Calculations on Cs4Mg2Pb2AsP3 (Fmm2) with WC (remark: doubtful: it includes the strain energy of another functional's geometry) yield a mixing energy relative to Cs2MgPbP2 and Cs2MgPbAs2 in the P-4m2 structure of 1.683 meV/atom.

Calculations on the (001) MgYPd surface (Pnma) (17.1 Å thick film) with HSE06 hybrid DFT yield a density of electronic states g(E) within roughly 0.2 eV on either side of the Fermi level of 0.560 states/eV per atom.

With r²SCAN+D3(BJ), we obtain for zirconium replacing hafnium (ZrHf) (12-fold site) in Hf6GeAs2 (P31m) (1/18 substitution) a ΔE_sub of -0.1 eV.

Calculations on the (100) MoCo8 surface (I4/mmm) (14.9 Å thick film) with DFT (PBEsol) yield a surface energy per unit area of 2.9 J/m^2.

Calculations on Cs2LiCoC6N6 (Fm-3m) with r2SCAN meta-GGA yield an a-axis lattice constant of 10.46 angstrom.

Calculations on NaNiO2 (P21/c) with r2SCAN meta-GGA yield a minimum atomic pair distance r_min of 1.902 angstrom.

Calculations on a neutral aluminum vacancy defect (VAl) (site 1 of 6) in Al3PAsSb (P1) (48-site supercell) with HSE06 hybrid DFT yield a calculated widest DOS gap near the Fermi level E_F of 1.293 eV and a calculated energy gap between occupied and unoccupied states of 0.000 eV.

With PBEsol+DMFT, we obtain for a neutral tellurium vacancy defect (Va_Te) (site 3 of 4) in Mo2VReTe8 (Imm2) (24-site supercell) a largest long-lived d-shell local moment in the paramagnetic state of 0.190 μ_B and a largest instantaneous d-electron local moment of 1.911 μ_B.

With r2SCAN meta-GGA, we obtain for palladium replacing silver (PdAg) in Cs4Au3Ag (Pmm2) (1/4 substitution) a ΔE_sub of 0.3 eV.

Calculations on the (101) ScTiAg4 surface (P4/mmm) (12.8 Å thick film) with HSE06 hybrid DFT yield a density of electronic states g(E) within roughly 0.2 eV on either side of the Fermi level of 0.307 states/eV per atom, a spin polarisation near the Fermi level of -2.10 % and a largest atomic spin magnetic moment of 1.514 μ_B.

With DFT-LDA, we obtain for La2Rh3NiAs4 (P-4m2) a formation energy of -1.0 eV atom⁻¹.

With DFT-LDA, we obtain for vanadium replacing tungsten (site 2 of 3) in W3ReS2Se6 (Pm) (1/6 substitution) a density of electronic states g(E) within roughly 0.4 eV on either side of the Fermi level of 0.286 states/eV per atom.

With HISS, we obtain for the (110) surface of Rb3As2 (C2/c) (18.9 Å film) (remark: doubtful: it includes the strain energy of another functional's geometry) a surface energy per unit area of 0.2 J/m^2.

Calculations on silver replacing palladium (AgPd) in LaPd2F8 (C2/m) (1/6 substitution) with mBEEF (remark: doubtful: a missing or small moment may come from starting with too little spin, or none) yield a density of electronic states g(E) within roughly 0.4 eV on either side of the Fermi level of 0.254 states/eV per atom.

Calculations on the (010) surface of BaAuBiSe3 (P21/m) (4.2 Å film) with SCAN+rVV10 (remark: doubtful: the cells may differ in a second way, such as a distortion that only some of them made, so their differences needn't come from the stated change) yield a calculated VBM–CBM gap of 1.6 eV.

Calculations on V substituting for Zr in a sheet of Hf3Zr2Se10 (1 in 4) with WC (remark: doubtful: the moment doesn't fit the electron count, so bands are partly filled on this k-mesh) yield a total magnetization of the cell of 1.625 μ_B and a largest atomic spin magnetic moment of 1.501 μ_B.

Calculations on a neutral palladium vacancy defect (VPd) in YPdGa2 (Cmcm) (32-site supercell) with r2SCAN meta-GGA yield an average outward relaxation of the first-neighbor shell around the defect of -0.029 angstrom and a largest atomic shift in the host crystal of 0.137 angstrom.

With DFT (PBEsol), we obtain for the (100) NdCuAl3 surface (I4mm) (6.3 Å thick film) a mean nearest-neighbour (NN) spacing of 2.559 angstrom, a film thickness t from the outermost nuclear positions of 4.429 angstrom and a minimum atomic pair distance r_min of 2.314 angstrom.

With r2SCAN meta-GGA, we obtain for ZrFe2Sn (Fm-3m) a median of the energy distribution of optical transitions of 2.169 eV.

Calculations on Si15Cl (Cm) (intermediate pair) with DFT-LDA (remark: doubtful: it includes the strain energy of another functional's geometry) yield a pairwise interaction energy ΔE_int (positive = repulsive) of -2.168 eV.

With HSEsol, we obtain for a (10-10) film of Hf6AgSb2 (about 13 Å thick (on the ordered crystal's own axes), with Sc for the outermost Hf) a calculated VBM–CBM gap of 0.0 eV.

With r2SCAN meta-GGA, we obtain for silver replacing magnesium (AgMg) (next to 3 Mg, 1 Pd and 3 Rh) in Mg6Rh2Pd (P-3m1) (1/24 substitution) a density of electronic states g(E) within roughly 0.4 eV on either side of the Fermi level of 0.297 states/eV per atom.

With DFT (PBEsol), we obtain for BaZnIn3 (I4mm) a density of electronic states g(E) within roughly 0.4 eV on either side of the Fermi level of 0.358 states/eV per atom.

Calculations on the (110) surface of V3W5 (P4/mmm) (6.5 Å film) with HISS yield a density of electronic states g(E) within roughly 0.2 eV on either side of the Fermi level of 0.729 states/eV per atom.